Simulation summary

ZrNbAs2 in P63mc by PBEsol+SOC → DOS within ~0.2 eV of EF 0.542 states/eV per atom
AuIn2 in P4/mmm, lattice parameters set to PdIn2 values by HSE06 → DOS within ~0.2 eV of EF 0.226 states/eV per atom
TaNbWCu3 in Pm by LAK → DOS within ~0.2 eV of EF 0.690 states/eV per atom
ZrNbAl4 in F-43m, -0.5% (001) biaxial strain by LDA → DOS within ~0.2 eV of EF 0.383 states/eV per atom
Hf2S (dihafnium sulfide) in P63/mmc by rev-vdW-DF2 (remark: doubtful) → DOS within ~0.2 eV of EF 0.472 states/eV per atom
Fe2Ga2Ge in P-3m1 by AM05 (remark: not the ground state) → DOS within ~0.2 eV of EF 1.074 states/eV per atom, spin polarisation in the vicinity of the Fermi level -61.99 %, maximum local spin moment 1.296 μ_B
Zn2Cu in P4/nmm, lattice parameters set to Ag2Cu values by WC → DOS within ~0.2 eV of EF 0.307 states/eV per atom
La2Ir3Ga in R-3m by PBEsol → DOS within ~0.2 eV of EF 0.514 states/eV per atom, Hill shear modulus 49.65 GPa, E_Hill 135.0 GPa, elastic modulus C11 262.3 GPa, elastic modulus C12 91.96 GPa, elastic modulus C13 116.1 GPa
Nb2AlSb3 in P-4m2 by TASK → DOS within ~0.2 eV of EF 0.182 states/eV per atom
TiMoSSe3 in P3m1, +0.8% (0001) biaxial strain by LDA → DOS within ~0.2 eV of EF 0.341 states/eV per atom, E_strain 1.685 meV atom⁻¹, mean biaxial stress (tension positive) 1.633 GPa
MoW3 in Immm, +2% biaxial strain in the (010) plane by r²SCAN+SOC → DOS within ~0.2 eV of EF 0.419 states/eV per atom, ⟨vF⟩ 7.121 10⁵ m/s, E_strain 20.54 meV atom⁻¹, mean biaxial stress (tension positive) 9.857 GPa
Ti3S3Se2Te in R3, +2.4% uniaxial strain parallel to [0001] by HSE06+D3(BJ) → DOS within ~0.2 eV of EF 0.156 states/eV per atom, E_strain 1.917 meV atom⁻¹, uniaxial stress (tension positive) 1.229 GPa
SrAu2Si2 in I4/mmm, lattice parameters set to SrCu2Si2 values by rSCAN → DOS within ~0.2 eV of EF 0.240 states/eV per atom
La2PtAl3 in R-3m, at 0.5 GPa by PBEsol → DOS within ~0.2 eV of EF 0.542 states/eV per atom
LuAs2P in Pm by WC → DOS within ~0.2 eV of EF 0.096 states/eV per atom
Hf2PdIn in P4/mmm by HISS → DOS within ~0.2 eV of EF 0.584 states/eV per atom, ⟨vF⟩ 4.491 10⁵ m/s, Hill shear modulus 38.69 GPa, E_Hill 105.1 GPa, elastic modulus C11 145.4 GPa, elastic modulus C12 109.5 GPa
VCo3Al2 in P4/mmm, -2.4% uniaxial strain parallel to [001] by TASK → DOS within ~0.2 eV of EF 0.512 states/eV per atom, spin polarisation in the vicinity of the Fermi level 83.63 %, maximum local spin moment 1.041 μ_B
WMoSiN in Pmm2 by TM → DOS within ~0.2 eV of EF 0.400 states/eV per atom, ⟨vF⟩ 3.761 10⁵ m/s, unscreened plasma energy averaged over polarisation directions 3.979 eV, bulk resistivity × MFP, directional mean 15.02 10⁻¹⁶ Ω m²
Ti3Ru in P4/mmm by LDA (VWN) → DOS within ~0.2 eV of EF 1.289 states/eV per atom, ⟨vF⟩ 2.801 10⁵ m/s
TaNbPd2 in P4/mmm by r²SCAN → DOS within ~0.2 eV of EF 0.760 states/eV per atom
Y2GaAg in Fm-3m by r²SCAN+SOC → DOS within ~0.2 eV of EF 0.605 states/eV per atom, ⟨vF⟩ 3.292 10⁵ m/s
CoAg4Sn in C2/m by LDA → DOS within ~0.2 eV of EF 0.913 states/eV per atom, spin polarisation in the vicinity of the Fermi level -58.84 %, maximum local spin moment 1.384 μ_B
CoAlSi in P21/m by HSE06 → DOS within ~0.2 eV of EF 0.379 states/eV per atom
NbMo2 in Cmcm by LDA → DOS within ~0.2 eV of EF 0.527 states/eV per atom
Co3Si in P63/mmc, +3% biaxial strain in the (10-10) plane by HISS → DOS within ~0.2 eV of EF 0.456 states/eV per atom, E_strain 30.09 meV atom⁻¹, mean biaxial stress (tension positive) 15.43 GPa
Ge2SiC in P-4m2 by SOGGA11 → DOS within ~0.2 eV of EF 0.100 states/eV per atom
Al2PtPd in P4/mmm, on the lattice of Mg2PtPd by HSE06 → DOS within ~0.2 eV of EF 0.301 states/eV per atom, ⟨vF⟩ 10.23 10⁵ m/s
Y3CoAl3Si2 in P-62m by HSE06 → DOS within ~0.2 eV of EF 0.187 states/eV per atom, Hill shear modulus 81.03 GPa, E_Hill 192.0 GPa, elastic modulus C11 184.9 GPa, elastic modulus C12 45.29 GPa, elastic modulus C13 65.31 GPa
ZrNiCuZn in F-43m by r²SCAN → DOS within ~0.2 eV of EF 0.741 states/eV per atom, ⟨vF⟩ 3.644 10⁵ m/s, unscreened plasma energy averaged over polarisation directions 4.404 eV, bulk resistivity × MFP, directional mean 10.26 10⁻¹⁶ Ω m²
TaNiGe in P-62m by optPBE-vdW → DOS within ~0.2 eV of EF 0.789 states/eV per atom
CrAu5 in P2/m by PBEsol+SOC (remark: not the ground state) → DOS within ~0.2 eV of EF 0.450 states/eV per atom, maximum local spin moment 3.595 μ_B, largest single-atom μ_orb (magnitude) 0.033 μ_B
Mn3FeRh2 in P4/mmm by LDA → DOS within ~0.2 eV of EF 1.184 states/eV per atom, spin polarisation in the vicinity of the Fermi level 29.26 %, maximum local spin moment 3.303 μ_B